DFT results

the Ru (0001)/tetragonal zirconia-structured HfO2 (001) interface was studied in r2SCAN+rVV10 (remark: this method failed a lab check: a work of adhesion's change between two substrates), where its ideal work of separation equals 1.56 J m-2, its work of adhesion (limited to the metal's work of cohesion) equals 1.56 J m-2 and its equilibrium contact angle equals 121 °.
Within r2SCAN+rVV10 with HSE06 band edges, the cubic MgAl2O4 (100)/tetragonal PbTiO3 (100) interface is found to have a hole barrier from MgAl2O4 into PbTiO3 of -1.62 eV and an electron barrier from PbTiO3 into MgAl2O4 of 2.79 eV.